Simulation summary

Calculations on SiH3(NSi2H6) adsorbed on a full inhibitor layer of (dimethylamino)trimethylsilane (bound by SiMe3(NMe2) → SiC5H14N* + ½ H2; 2.0 per nm²), less one molecule per cell, on W(110) (clean surface) (slab cell with a surface area of 1.48 nm²) with transition-state theory on optB88-vdW//r²SCAN+rVV10 (remark: not checked against measurements; with estimated vibrations) yield a Arrhenius activation energy of molecular desorption (250 °C) of 5.56 eV, a log10 of the rate constant of molecular desorption in s⁻¹ (150 °C) of -44.7, a log10 of the rate constant of molecular desorption in s⁻¹ (250 °C) of -32.0 and a log10 of the rate constant of molecular desorption in s⁻¹ (350 °C) of -23.4.
With HSE06-D3(BJ)//r²SCAN+rVV10, we obtain for the reaction GeH3(g) + H* → GeH4(g) (abstraction by a radical) at a surface Si atom on H-covered Si(001)-2×1 (2.36 nm² cell) (remark: r2SCAN+rVV10 missed its lab check on barriers; a barrierless path may exist) an activation barrier (from the adsorbed state) of 0.10 eV, a transition-state energy (relative to the separated reactants) of -0.25 eV, a reverse barrier (from the adsorbed products) of 0.29 eV and an overall barrier (largest rise from any state to a later one, desorption included) of 0.26 eV.
With r²SCAN + transition-state theory with r²SCAN vibrations, we obtain for Ni–vacancy pair on the Al sublattice in AlNi in Pm3̄m (remark: this method missed its lab check on diffusion in compounds; its lowest form is Ni vacancy plus 2 × Ni on Al's site) a log10 of the defect's own diffusion coefficient in cm²/s at 300 °C of -20.7.
With r²SCAN, we obtain for O_i defect in amorphous Ga-Zn oxide, cation ratio Ga:Zn = 1:2 (charge -2, as an oxide ion, with O bonded to Ga at 1.84 Å, Zn at 1.87 Å, Zn at 1.97 Å) (remark: a learned potential made the glass) a highest harmonic wavenumber of the defect's atoms, with the host held of 620 cm-1 and a Bader charge of that O of -1.25 e.
Calculations on the reaction Co(CO)3(NO)(g) + 2/3 Si3H8(g) → CoSi2(s) + 3 CO(g) + 8/3 H2(g) + NO(g) with ωB97M(2) with measured sublimation enthalpies and rev-vdW-DF2's formation energy of the solid (remark: the same calculation in ωB97M-V missed its lab check) yield a reaction enthalpy at 298 K of 2.27 eV.
Calculations on TiCl₄ adsorbate on the (010) face of fluorinated β-Ga₂O₃, 2.9 terminal F/nm² and 8.7 bridging F/nm² (0.73 intact molecules per nm²) with rev-vdW-DF2//r²SCAN+rVV10 (remark: not checked against measurements; the surface is metastable, as it has a lower form) yield an adsorption energy (negative if bound) of -1.15 eV.
With ωB97M-V//ωB97X-D3(BJ), we obtain for the reactant complex of the gas-phase abstraction Ir(EtCp)(cod) + CH3 → Ir(cyclo[C(CHCH3)CHCHCHCH])(cod) + CH4 (doublet; cod: 1,5-cyclooctadiene) (remark: not checked against measurements) an enthalpy at 298 K relative to the separated reactants of -3.6 kJ/mol.
Calculations on the vapor-phase elimination of atomic Cl from TaHCl₃ to give TaHCl₂ with ωB97M-V//ωB97X-D3(BJ) (remark: not checked against measurements) yield a bond dissociation energy at 0 K of 4.60 eV.
With DFT-LDA, we obtain for polar orthorhombic (Pca2_1) ZrO₂, Ga on 6.25% of cation sites, Sc on 6.25% of cation sites, compensating O vacancies on 3.12% of O sites (fully relaxed (zero stress), one Zr₂₈Ga₂Sc₂O₆₂ SQS realization, single ferroelectric domain, Voigt axes 1 ∥ long lattice vector and 3 ∥ P counted from fluorite) (remark: not checked against measurements; the polar phase is strongly distorted; uncertain, as one strain is very soft; functionals disagree widely) a piezoelectric constant d33 of -23.8 pm/V.
With HSE06 on r²SCAN geometries, we obtain for an O atom (bonded to 1 In and 3 Zn at 1.94 to 2.40 Å) in amorphous In-Zn-O with In:Zn = 1:3 (quenched sample no. 2, free of defects) (remark: such values missed their lab check; a learned potential made the glass; the sign means little, as η is near 1) a quadrupole coupling C_Q of ¹⁷O of 1.31 MHz.
With rev-vdW-DF2, we obtain for the elementary step SiHCl₃* + * → SiCl₃* + H* on Mo₃Si(110) with Si termination (remark: the saddle is mainly another motion than the bond's breaking) a Si-H distance in the transition state (breaking bond) of 1.53 Å, a magnitude of the transition state's imaginary frequency (rigid slab) of 41 cm-1, a net Bader charge on the adsorbate in the transition state of -0.10 e and a zero-point correction to the forward barrier of -0.01 eV.
Calculations on the gas-phase reaction TiI4 + NH3 → TiI3(NH2) + HI with ωB97M-V//PBE0-D3(BJ) (remark: not checked against measurements; the barrier from the reactants' complex may be much higher) yield an activation enthalpy at 298 K (one step, from separated reactants) of 65.1 kJ/mol, a Gibbs energy of activation at 298 K and 1 bar (one step, from separated reactants) of 102 kJ/mol, a Gibbs energy of activation at 500 K and 1 bar (one step, from separated reactants) of 128 kJ/mol and a Gibbs energy of activation at 700 K and 1 bar (one step, from separated reactants) of 153 kJ/mol.
Calculations on an F atom (bonded to Hf of the surface; accepting an H bond from O) of reacted HF (split into F (on Hf) and H (on O)) on a-HfO₂ with OH coverage of 6.7 nm⁻² (coverage 0.84 × 10¹⁴ cm⁻²) with PBEsol ΔSCF on r²SCAN+rVV10 geometries (remark: not checked against measurements; one small patch, and a learned potential made the glass; other products may be lower) yield a core-level F 1s binding-energy shift (relative to F bonded to H in gaseous HF) of -5.55 eV.
With GGA-PBEsol, we obtain for polar orthorhombic (Pca21) HfO2 with uncompensated vacancies on 1.56% of the O sites (stress-free, Hf32O63 cell, lowest unconstrained path found for polarization reversal in 32 formula units) (remark: not checked against measurements; a path that begins at a vacancy wasn't tried) a switching barrier of 59.3 meV per formula unit.
Calculations on the 8-formula-unit BaTiO₃ perovskite supercell with 6 Ca substituted for Ba (1 SQS cell, unstressed, sp. gr. P42mc, apc ≤ bpc ≤ cpc) with GGA-PBEsol (remark: not checked against measurements) yield a lattice constant a of 3.846 Å, a lattice constant b of 3.846 Å, a lattice constant c of 3.910 Å and a volume per formula unit of 57.82 Å³.
Calculations on an O atom (bonded to 2 In and 1 Zn at 1.94 to 2.11 Å) in amorphous indium gallium zinc oxide with an atomic ratio of In:Ga:Zn = 2:1:1 (quenched sample no. 4, free of defects) with r²SCAN (remark: such values missed their lab check; a learned potential made the glass) yield a quadrupole coupling C_Q of ¹⁷O of -5.38 MHz and a field-gradient asymmetry η of 0.88.
Calculations on V_O+H+F near the interface of amorphous HfO₂ on amorphous In₃GaZn₂O₈ (d_int = 0.1 Å (in a-HfO₂, from interface #1)) with r²SCAN (remark: one site in one model; a lower structure may be missing; not checked against measurements) yield a binding energy (positive if bound) relative to a free H atom and a free F atom (charge +2 before and after) of 7.60 eV, a binding energy (positive if bound) relative to a free H atom and a free F atom (Fermi level at the VBM of amorphous In3GaZn2O8) of 7.60 eV, a binding energy (positive if bound) relative to a free H atom and a free F atom (Fermi level at mid-gap of amorphous In3GaZn2O8) of 7.60 eV and a binding energy (positive if bound) relative to a free H atom and a free F atom (Fermi level at the CBM of amorphous In3GaZn2O8) of 7.60 eV.
Calculations on cation-deficient wurtzite Al₀.₆₇Sc₀.₃₃N with 2.08% of cation sites vacant to compensate Ti on 6.25% of cation sites (fully relaxed, single Al₂₈Sc₁₆Ti₃N₄₈ SQS, single domain) with r²SCAN+rVV10 (remark: not checked against measurements) yield an elastic constant C11 of 298 GPa, an elastic constant C12 of 160 GPa, an elastic constant C13 of 134 GPa, an elastic constant C33 of 169 GPa and an elastic constant C44 of 113 GPa.
Calculations on an ordered monolayer of the carboxylic acid C19H38O2 (R-COOH → RCOO* + ½ H2, R = octadecyl) on bare Ta(110) (4.35 molecules per nm², 1 per cell) with rev-vdW-DF2 (remark: this kind of calculation missed its lab check; a carboxylate has bent over, and binds through its carbon too) yield a monolayer thickness (from the uncoated surface's top atom to the molecules', not counting H) of 20.3 Å.
With PBEsol on r²SCAN geometries, we obtain for an interstitial La solute atom in hydrogen-containing amorphous silicon nitride (SiN:H, 20% H) (mean of per-cell minimum-energy sites) (remark: not checked against measurements; the glass is a bond-switching model; charge or spin leaves the guest in some cells; the guest binds to a flaw of the glass in some cells; this method may prefer other sites) a transition level above valence band (+1/0) of 2.90 eV.
Calculations on gaseous SiOBr (name: bromooxosilicon) with ωB97X-D3(BJ) yield a harmonic wavenumber (mode 1 of 3 in ascending order) of 207 cm-1, a harmonic wavenumber (mode 2 of 3 in ascending order) of 416 cm-1 and a harmonic wavenumber (mode 3 of 3 in ascending order) of 1216 cm-1.
Calculations on the (110) face of bcc molybdenum carrying 8.0 H atoms/nm² annealed from a random as-deposited configuration (mean over 2 configurations, 112 Å² surface unit cell) with r²SCAN (remark: not checked against measurements) yield a fraction of reflected electrons that keep their in-plane wavevector of 0.70 and a fraction of electrons reflected into another band of 0.20.
With HSE06 (relaxed in HSE06), we obtain for O_i defect in amorphous In-Zn oxide, cation ratio In:Zn = 1:1 (remark: a learned potential made the glass; not checked against measurements, and a related check on crystals missed) a standard deviation over sites of the transition level (-1/-2) of 0.20 eV and a standard deviation over sites of the transition level above valence band (-1/-2) of 0.18 eV.
Calculations on monoclinic (P21/c) Hf₀.₅Zr₀.₅O₂ with Al on 6.25% and Y on 6.25% of cation sites and compensating vacancies on 3.12% of O sites (stress-free, Hf₁₄Zr₁₄Al₂Y₂O₆₂ SQS supercell, one configuration) with r²SCAN (remark: not checked against measurements) yield an energy relative to the polar Pca21 phase of -47.4 meV per formula unit.